Calculated properties

Compound & Symmetry & Functional & G [GPa] & Modulus of elasticity [GPa] \\
\hline
rhombohedral Ba$_{2}$Gd$_{5}$Sb$_{3}$Te$_{4}$ & R-3m & r²SCAN & 30 & 76 \\
triclinic Li$_{7}$GaNb$_{2}$O$_{10}$ & P-1 & r²SCAN & 71 & 175 \\
rhombohedral Ti$_{4}$Au$_{4}$C$_{3}$ & R-3m & r²SCAN & 81 & 210 \\
monoclinic Y$_{3}$SiTe$_{6}$ & C2/m & r²SCAN+D4 & 12 & 29 \\
monoclinic Cs$_{2}$AgVTeS$_{3}$ & Cc & r²SCAN+rVV10 & 6 & 16 \\
NaLi3GeO4 & I41/a & r²SCAN & 34 & 87 \\
trigonal InSn$_{2}$S$_{6}$ & P-3m1 & r²SCAN+rVV10 & 14 & 37 \\
hexagonal Ta$_{36}$InSi$_{17}$C$_{18}$ & P-6m2 & r²SCAN & 119 & 306 \\
monoclinic Ca$_{2}$NiTeO$_{6}$ & P2$_{1}$/c & r²SCAN & 73 & 188 \\
tetragonal Mg$_{3}$Pt$_{17}$Ga$_{4}$ & I4/mmm & r²SCAN & 74 & 199 \\
NiAs-type cobalt monoantimonide & - & r²SCAN & 76 & 185 \\
rhombohedral ZnMnO$_{3}$ & R-3 & r²SCAN & 63 & 172 \\
tetragonal BaCu$_{9}$Al$_{4}$ & I4/mcm & r²SCAN & 44 & 116 \\
hexagonal TbPdIn & P-62m & r²SCAN & 25 & 70 \\
tetragonal KCuSe$_{2}$ & P4/mbm & r²SCAN & 13 & 34 \\
orthorhombic Na$_{4}$GaVN$_{4}$ & P2$_{1}$2$_{1}$2 & r²SCAN & 37 & 95 \\
monoclinic NaCa$_{2}$YTe$_{4}$ & P2/m & r²SCAN+rVV10 & 26 & 65 \\
LiRhSiO4 & Pnma & r²SCAN & 87 & 219 \\
triclinic Ag$_{8}$In$_{8}$AsTe$_{7}$S$_{7}$At & P1 & r²SCAN & 13 & 37 \\
rhombohedral NaZr$_{2}$TaN$_{4}$ & R-3m & r²SCAN & 104 & 258 \\
monoclinic LaY$_{5}$W$_{4}$Sb$_{2}$O$_{24}$ & P2 & PBEsol & 62 & 160 \\
hexagonal Y$_{3}$ZrTiSn$_{3}$ & P-6c2 & r²SCAN & 53 & 129 \\
rhombohedral ScHfN$_{2}$ & R-3m & PBEsol & 185 & 444 \\
rhombohedral silver antimony ditelluride & R3m & r²SCAN+rVV10 & 8 & 23 \\
monoclinic Hf$_{2}$Ta$_{4}$C$_{5}$ & C2/m & r²SCAN & 175 & 429 \\
W4Ni2Rh3Ir7 & P-4m2 & r²SCAN & 170 & 436 \\
rhombohedral MgAl$_{4}$N$_{4}$ & R-3m & r²SCAN & 104 & 260 \\
orthorhombic vanadium(II) oxide & Pmmn & r²SCAN & 99 & 252 \\
trigonal Hf$_{2}$TiS$_{6}$ & P-3m1 & r²SCAN+D4 & 25 & 61 \\
Ti2W3N5 & C2/m & r²SCAN & 179 & 452 \\
monoclinic Cu$_{2}$Ti$_{6}$O$_{13}$ & C2/m & r²SCAN & 37 & 105 \\
tetragonal Cs$_{2}$BeO$_{2}$ & I4/mmm & r²SCAN & 8 & 21 \\